formula	system	theory	remark	result
elementary step RhH(PF3)3* → Rh(PF3)3* + H* at the Al/Rh-terminated (110) surface of RhAl	-	optB88-vdW//rev-vdW-DF2	this method puts whole depositions too far uphill	reaction energy (each species adsorbed separately) -0.18 eV
isolated neutral Zr–La atom pair	lowest electronic state found, spin-unrestricted	scalar-relativistic Hartree-Fock	unlike r2SCAN's	net number of unpaired spins (0.7 Å apart) 5; net number of unpaired spins (0.8 Å apart) 3; net number of unpaired spins (2.2 Å apart) 7; net number of unpaired spins (2.4 Å apart) 7
SiHF3* → SiF3* + H* on Mo(111)	-	optB88-vdW//rev-vdW-DF2	not checked against measurements	reaction energy (each species adsorbed separately) -1.74 eV
the gas-phase ion-pair formation e⁻ + Si(OMe)2(OEt) → Si(OMe)2⁺ + OEt⁻ + e⁻	-	r2SCAN-D4//ωB97X-D3(BJ)	not checked against measurements	thermochemical threshold energy at 0 K 9.64 eV